Task: estimate the r2SCAN meta-GGA result for tetragonal Rh4AuAl5 in P4/mmm.
Answer: real relative permittivity (n² − k²) at 633 nm -7.9 and optical dielectric constant (imaginary part, 633 nm) 15

Q: What does r2SCAN+rVV10 give for tetragonal Ba2SeF2 in I4/mmm?
A: The Ba 5p orbital occupancy per atom is 5.9, the barycentre of the filled part of the Ba 5p band referenced to the valence band edge Ev is -12.04 eV, the Se 4p orbital occupancy per atom is 5.4, the barycentre of the filled part of the Se 4p band referenced to the valence band edge Ev is -0.80 eV, the F 2p orbital occupancy per atom is 5.7 and the barycentre of the filled part of the F 2p band referenced to the valence band edge Ev is -4.66 eV.

Q: What does r2SCAN meta-GGA give for orthorhombic ordered V3Sn0.75Ge0.25 in Pmmm?
A: The average partial charge on vanadium by Bader partitioning is 0.42 e, the average partial charge on tin by Bader partitioning is -1.25 e and the average partial charge on germanium by Bader partitioning is -1.32 e.

Task: estimate the r2SCAN meta-GGA result for CoNi5 in Cmmm.
Answer: formation energy per atom 0.0 eV per atom

Q: What does r2SCAN meta-GGA give for tetragonal ZrV2Mn3 in P4/mmm?
A: The R(450 nm) is 48 %, the R(550 nm) is 48 %, the R(633 nm) is 50 % and the R(650 nm) is 50 %.

Task: estimate the r2SCAN meta-GGA result for triclinic K2BaPu3O12 in P-1.
Answer: hole effective mass along a direction 5° from [10−1] 5.7 m₀

Q: What does r2SCAN meta-GGA give for Ni4Cu2Zn3 in C2/m?
A: The (ρλ)_max (worst transport axis) is 9.96 ×10⁻¹⁶ Ω m².

Q: What does r2SCAN meta-GGA give for tetragonal TiTa4W5 in P4/mmm?
A: The average volume per atom is 17 Å^3/atom.